Calculated properties

We ran G0W0@ωB97X-D3(BJ)//ωB97X-D3(BJ) on gaseous RuO2Cl2 (name: dichlorodioxoruthenium) (remark: not checked against measurements) and found that its binding energy of occupied level 13, counted from the highest, with levels of like energy grouped is 25.4 eV, its binding energy of occupied level 14, counted from the highest, with levels of like energy grouped is 29.9 eV and its binding energy of occupied level 15, counted from the highest, with levels of like energy grouped is 30.7 eV.
We ran HSE06-D3(BJ)//r2SCAN+rVV10 on the etch step *AlF + HF(g) → *AlF-F + H (on 1 O) (HF splitting its H-F bond; once the site has reacted with 1 HF) on bare amorphous Al2O3 (at a site with one Al that starts bonded to F at 1.66, O at 1.71, O at 1.79 and O at 1.83 Å, 1.11 nm² cell) (remark: one patch of a glass that a learned potential made) and found that its calculated pre-reaction bandgap of the thin slab with surface states is 5.47 eV, its slab valence band maximum (VBM) including surface states, relative to vacuum, before reaction is -8.33 eV, its E_LUMO − E_vac of the slab before reaction is -2.86 eV, its calculated thin-slab bandgap (transition state, surface states included) is 5.50 eV and its calculated band gap of the thin slab with adsorbed products, including surface states is 5.48 eV.
We ran HSE06 on r2SCAN geometries on an In atom (bonded to 6 O at 2.07 to 2.48 Å) (the lower in coupling of 2 such) in amorphous phase of In-Ga-Zn-O with 10:1:1 cation stoichiometry (pristine, quenched model 6) (remark: such values missed their lab check, which had only other elements; a learned potential made the glass) and found that its ¹¹⁵In NMR quadrupolar coupling parameter C_Q is 177 MHz.
When the band of the antisymmetric Ge-B stretch of BH2 bonded to two Ge (mixed with the motion of the slab's own bonds; one mode per cell) at the reacting site after the step B2H6(g) → BH3* + BH3(g) (at two bonded surface atoms (bare Ge and bare Ge)) on otherwise H-passivated (110) surface of Ge (1.4 nm² surface cell) is calculated with rev-vdW-DF2 (remark: not checked against measurements; the product may have lower forms), the IR band intensity per simulation cell (electric field along the surface normal) is 0.1 km/mol.
When the Al_Ti–F_O pair in tetragonal SrTiO3 (charge +1, spin 1/2, on the O site with 4 Sr and 2 Ti at a mean 2.49 Å, about C1 symmetry, nucleus: F with 1 Al at 2.00 Å, 1 Ti at 2.20 Å and 2 Sr at 2.64 to 2.72 Å, part of the defect, 2.64 Å from the atom with the most spin) is calculated with PBEsol on HSE06 geometries (remark: some of the distortion may be the host's own; in a test radical the isotropic part was over 25% off the all-electron value), the a_iso(¹⁹F) is -13.4 MHz and the anisotropic hf coupling A_aniso of ¹⁹F (A∥ = A_iso + 2A_aniso) is 0.99 MHz.
We ran DFT-HSE06 on the Zn_Ga–Va_Ga pair in zinc-blende GaAs (net magnetization 2 μB (q = 0), 1 μB (q = -1)) (remark: the same atoms are lower as another defect; it has rearranged away from the named sites; such values missed their lab check) and found that its E(q = 0, Req of q = -1) − E(q = 0, Req of q = 0) is 0.47 eV and its E(q = -1, Req of q = 0) − E(q = -1, Req of q = -1) is 0.59 eV.
When the gas-phase dissociative ionization e⁻ + InCp3 → InCp2 + Cp⁺ + 2 e⁻ is calculated with PBE0-D3(BJ)//ωB97X-D3(BJ) (remark: not checked against measurements), the thermochemical threshold at 0 K is 10.26 eV.
When a freestanding (111) thin film (t = 0.76 nm) of cubic CoSi (space group P213, #198) (asymmetric 12-layer slab, Co-terminated top cut 0.71 Å above the underlying Si layer, ordered N adlayer of 3 atoms nm⁻² on top, 300 K, transport direction [10-1]) is calculated with PBEsol on rescaled r2SCAN geometries (remark: not checked against measurements; functionals differ widely on its moments), the width-normalised ballistic conductance for a chemical potential shift of -0.2 eV is 2.46 G₀/nm, the width-normalised ballistic conductance for a chemical potential shift of -0.1 eV is 2.58 G₀/nm, the width-normalised ballistic conductance for a chemical potential shift of +0.1 eV is 2.36 G₀/nm and the width-normalised ballistic conductance for a chemical potential shift of +0.2 eV is 2.05 G₀/nm.
We ran DFT-r2SCAN on an O atom (bonded to 1 Ga and 3 Zn; 3.96 Å from the defect) at an O vacancy holding one H (charge -1; as H on metal; the missing O was bonded to 1 Ga and 3 Zn; nearest metals Zn at 1.6 Å, Zn at 1.8 Å, Ga at 1.9 Å, Zn at 2.0 Å and In at 3.4 Å) in amorphous InGaZnO4 (remark: not checked against measurements; a learned potential made the glass; metals trap two of the electrons, and in HSE06 such forms are almost never as stable as charge +1; without the cell's charged background, about 0.2 eV higher per unit of positive charge; with the core hole its sign may differ) and found that its initial-state chemical shift of the O 1s binding energy from its mean in the defect-free film is 0.07 eV and its initial-state O 1s core-level binding energy shift relative to the same atom in the defect-free structure is -0.12 eV.
When aqueous [TeO(C3H3O4)2(OH)3]⁻ (octahedral, singlet, ligand bound by 2 carboxyl O, protonated at carboxyl O ×2; ligand, in any protonation state: malonate) is calculated with ωB97M-V/SMD//B3LYP-D4 with no outer waters, the HOMO energy is -10.571 eV, the LUMO eigenvalue (state may have diffuse character) is -0.701 eV, the gas-to-solution transfer energy (continuum solvent model) is -305.0 kJ mol⁻¹ and the μ about the COM is 14.71 D.
We ran RPBE//rev-vdW-DF2 on the reaction Hf(NH3)(Cp)* → Hf(NH3)* + (Cp)* on Hf/N-terminated HfN(100) (remark: only an estimate, as no saddle converged) and found that its reaction barrier measured from the adsorbed reactant is 1.45 eV.
When an O atom (neighbours In at 2.07 Å (which has 5 O), In at 2.13 Å (5 O), In at 2.15 Å (6 O)) in amorphous In-Zn oxide (In:Zn = 2:1) (defect-free, quenched sample 3) is calculated with HSE06 ΔSCF on r2SCAN geometries (remark: not checked against measurements; a learned potential made the glass), the O 1s core-level binding energy shift relative to the O average in the defect-free film is -0.25 eV.
When diffusion of the N vacancy along the Σ5 (310)[001] symmetric tilt grain boundary in rock-salt TiN is calculated with DFT-PBEsol (remark: not checked against measurements), the defect segregation energy with respect to bulk TiN (negative = bound) is -0.37 eV.
We ran harmonic transition-state theory on RPBE//rev-vdW-DF2 on the conversion of adsorbed Ru(acac)2(CO)2 into adsorbed Ru(CH3C(O)CHC(CH2)O)(acac)(CO)2 plus adsorbed H on Ru(10-15) covered beforehand with 5.9 Si per nm² (1.69 nm² cell, acac: acetylacetonate) (remark: may be too fast, as any rise to the separated fragments isn't counted; the reactant is unbound in this method, so this means little) and found that its log10 k_fwd (s⁻¹) at 200 °C is 5.9, its log10 k_fwd (s⁻¹) at 300 °C is 6.9 and its log10 k_fwd (s⁻¹) at 400 °C is 7.7.
We ran harmonic transition-state theory on optB88-vdW//rev-vdW-DF2 on AlH(CH3)2(ads) → Al(CH3)2(ads) + H(ads) on Al-terminated RuAl(100) at an EtCp precoverage of 2.5 nm⁻² (supercell area of 1.61 nm²) (remark: the same calculation in rev-vdW-DF2 missed its lab check on clean surfaces' barriers; the layer rearranges into a higher form than its reference, and a lower one may exist; the search may have missed a lower arrangement of the layer) and found that its log10 k_fwd (s⁻¹) at 200 °C is -1.9, its log10 k_fwd (s⁻¹) at 300 °C is 0.8, its log10 k_fwd (s⁻¹) at 400 °C is 2.6 and its decadic logarithm of the reactive sticking coefficient at 300 °C in the absence of blocking by the layer is -8.4.
We ran DFT-r2SCAN on an O atom (bonded to 3 In and 1 Ga; to 2 In and 2 Ga without the defect; 3.44 Å from the defect) at interstitial H (charge -1; as H on metal; nearest metals In at 1.8 Å, In at 2.0 Å, Ga at 2.7 Å, In at 3.5 Å and In at 3.6 Å) in amorphous ternary oxide containing indium and gallium in a mole ratio of 2 to 1 (remark: not checked against measurements; a learned potential made the glass; usually not the lowest form at this charge; includes a lasting rearrangement of the glass; without the cell's charged background, about 0.2 eV higher per unit of positive charge; with the core hole its sign may differ) and found that its initial-state chemical shift of the O 1s binding energy from its mean in the defect-free film is -0.08 eV and its initial-state O 1s core-level binding energy shift relative to the same atom in the defect-free structure is -0.36 eV.
When Sn on Hf's site next to interstitial N in monoclinic HfO2 (space group P21/c) (charge +1) is calculated with DFT-r2SCAN, the Bader charge of one Hf atom 4.5 Å from the defect center is 2.65 e.
When the elementary step *SiOC(CH3)(CHC(CH3)(O)) → *acac + *Si over Rh(100) (acac: acetylacetonate) is calculated with harmonic transition-state theory on rev-vdW-DF2 (remark: this method missed its lab check on barriers; the barrier may be too low, as DFT didn't follow the whole path), the log10 k_fwd (s⁻¹) at 200 °C is 7.6, the log10 k_fwd (s⁻¹) at 300 °C is 8.5, the log10 k_fwd (s⁻¹) at 400 °C is 9.2 and the common logarithm of the rate constant of the back reaction in s⁻¹ per site, at 300 °C and unit coverages is 6.7.
We ran RPBE//rev-vdW-DF2 on the reaction CHCC* → CH* + C2* on Al/Cu-terminated θ-CuAl2(101) (remark: not checked against measurements; the surface itself rearranges) and found that its ΔE of reaction with adsorbates at infinite separation is 1.16 eV.
We ran DD-PBE0 on HSE06 geometries on the F_O–Y_Zr pair in m-ZrO2 (charge -1, spin 1/2, on the O site with 3 Zr at a mean 2.09 Å, about C1 symmetry, nucleus: F with 2 Zr at 2.18 to 2.24 Å, 1 Y at 2.24 Å and 1 O at 2.51 Å, part of the defect, 2.18 Å from the atom with the most spin) and found that its a_iso(¹⁹F) is 6.54 MHz, its anisotropic hf coupling A_aniso of ¹⁹F (A∥ = A_iso + 2A_aniso) is 7.21 MHz and its net unpaired spin inside the atomic Voronoi polyhedron is 0.011 electrons.
When a Si_i center in Si-I (μ_tot(q = +1) = 1 μB, μ_tot(q = 0) = 0 μB, q = 0 in a metastable atomic configuration) is calculated with DFT-HSE06 (remark: one charge is never the lowest (negative U); such energies were too low in their lab check), the vertical emission energy for recombination of a conduction band electron with the defect in charge state +1 is 0.20 eV, the vertical optical transition energy for electron ionization at q = 0 is 0.83 eV, the vertical emission energy for recombination of a valence band hole with the defect in charge state 0 is 0.31 eV and the vertical photoionisation energy for hole release from charge state +1 is 0.94 eV.
We ran DFT-r2SCAN on the Sc_Al–H_i pair in wurtzite AlN (net charge -1 e) (remark: such values missed their lab check) and found that its mean N 1s BE shift vs. defect-free bulk in the initial-state approximation (2 atoms 2.0 Å from the defect centre, lower-valued of 2 groups at this distance) is -1.08 eV, its initial-state N 1s core-level binding energy shift relative to the pristine crystal for an atom 2.0 Å from the defect center (higher value of 2 inequivalent site types at that distance) is -0.76 eV, its initial-state N 1s core-level binding-energy shift relative to the perfect crystal (single atom 2.9 Å from the defect center, lower value of the 2 inequivalent sites at that distance) is -0.88 eV, its initial-state ΔEB(N 1s) w.r.t. perfect crystal (avg. of 2 atoms at r = 2.9 Å from defect center, higher-valued of 2 site types at this r) is -0.60 eV, its initial-state shift in N 1s core-electron binding energy (ΔCEBE) from its perfect-crystal value, for a single atom 3.0 Å from the defect center is -0.85 eV and its initial-state shift in N 1s core-electron binding energy (ΔCEBE) from its perfect-crystal value, for a single atom 3.5 Å from the defect center is -0.16 eV.
When the reaction MoP* → Mo* + P* on Mo/N-terminated β-Mo2N(001) is calculated with rev-vdW-DF2 (remark: this method puts whole depositions too far uphill), the ΔE of reaction with adsorbates at infinite separation is 0.06 eV.
When an O atom (bonded to 3 Ga; 3.21 Å from the defect) at an O vacancy (charge +2; the missing O was bonded to 4 Ga; nearest metals Ga at 2.1 Å, Ga at 2.1 Å, Ga at 2.3 Å, Ga at 2.4 Å and Ga at 3.1 Å) in amorphous form of Ga2O3 is calculated with DFT-r2SCAN (remark: not checked against measurements; a learned potential made the glass; without the cell's charged background, about 0.2 eV higher per unit of positive charge; with the core hole its sign may differ), the initial-state chemical shift of the O 1s binding energy from its mean in the defect-free film is 0.62 eV and the initial-state O 1s core-level binding energy shift relative to the same atom in the defect-free structure is 0.12 eV.
We ran HSE06 on r2SCAN geometries on an O atom (bonded to 3 Ga at 1.83 to 1.96 Å) in amorphous Ga-Zn oxide (Ga:Zn = 5:1) (defect-free, quenched sample 7) (remark: such values missed their lab check; a learned potential made the glass) and found that its ¹⁷O quadrupole coupling C_Q (eQV_zz/h) is 5.42 MHz.
We ran ωB97X-D3(BJ) on gaseous IrH(GeH3)Cp(CO) and found that its dipole moment is 4.03 D.
When interstitial F in MoN (space group Pnma) (most stable site, F next to 3 Mo and 4 N, host N displaced off the lattice sites, F taken from HF with release of H2) is calculated with RPBE on rescaled r2SCAN geometries (remark: not checked against measurements; the defect's cell may have distorted, which slightly raises its energy), the solution energy without ZPE correction is 4.76 eV and the zero-point-corrected dissolution energy (zero-point term from r²SCAN) is 4.74 eV.
We ran r2SCAN molecular dynamics on the recoil ejection of WCl from the surface of Cl/W(110) at a coverage of 1.2 atoms/nm² (whole WCl group kicked away from the surface along its normal, ligands shared with neighbours included, 10 W-W and 2 Cl-W surface bonds, W 1.91 Å below the topmost atom, 0.85 nm² slab cell at 0 K, single trajectory, 11.95 eV recoil) and found that its backward pull on the WCl unit 16.49 fs into the trajectory is 3.84 eV/Å, its backward pull on the WCl unit 34.4 fs into the trajectory is 3.45 eV/Å, its backward pull on the WCl unit 53.82 fs into the trajectory is 4.22 eV/Å, its backward pull on the WCl unit 74.73 fs into the trajectory is 3.36 eV/Å, its backward pull on the WCl unit 100.56 fs into the trajectory is 3.13 eV/Å and its backward pull on the WCl unit 135.76 fs into the trajectory is 2.44 eV/Å.
When an O atom (neighbours In at 2.08 Å (which has 5 O), In at 2.11 Å (5 O), In at 2.27 Å (6 O), In at 2.27 Å (5 O)) in amorphous ternary oxide containing indium and zinc in a mole ratio of 5 to 1 (undefected host, quenched structure no. 2, broadening width 1 eV, energies corrected to reproduce the experimental peak in ZnO) is calculated with r2SCAN with a full core hole (remark: such values missed their lab check; a learned potential made the glass), the O K-edge onset energy (σ = 0.25 Mb) is 531.77 eV, the O K-edge XAS centroid (528–548 eV) is 538.37 eV, the photon energy of the 1st of 3 absorption maxima at the oxygen K edge is 533.7 eV, the O K-edge absorption peak energy (2nd of 3 peaks) is 535.8 eV and the E_peak (O K-edge absorption, peak 3 of 3) is 537.9 eV.
We ran transition-state theory on HSE06-D3(BJ)//r2SCAN+rVV10 on the reaction O-GaEt2* + H2O → O-GaEt(OH)* + C2H6 (co-reactant's ligand exchange; following O-H* + GaEt3 → O-GaEt2* + C2H6; the grafted Ga is bonded to one O and one OH of the surface) on hydroxylated (111) surface of bixbyite-type In2O3, bearing 3.4 bridging OH groups per square nanometre (1.78 nm² supercell) (remark: r2SCAN+rVV10 missed its lab check on barriers; a higher saddle may lie on the way; the barrier may be largely the molecule's release from another site) and found that its log10 k_ads→TS (k in s⁻¹) at 400 °C is 3.8.
We ran r2SCAN+rVV10 on a freestanding (100)-oriented nonpolar Pbcn Hf0.5Zr0.5O2 thin film with a thickness of 6 cation layers (orientation given in the axes of a 4.9 × 5.7 × 5.2 Å cell, Hf planes alternating with Zr planes, 1 H2O per surface, in-plane cell area 30 Å²) (remark: this method missed its lab check; the bare film is only metastable) and found that its E_ads per H2O on the clean slab (negative if exothermic) is -2.222 eV.
We ran BEEF-vdW on rev-vdW-DF2 geometries on an ordered monolayer of the phosphonic acid C10H6F17O3P (R-PO(OH)2 → RPO3H* + ½ H2, R = 1H,1H,2H,2H-perfluorodecyl) on adsorbate-free Pt(111) surface (coverage 2.5 molecules nm⁻², 1 per surface cell) (remark: this kind of calculation missed its lab check; such changes were mostly too negative) and found that its ΔWF upon coating is 0.02 eV.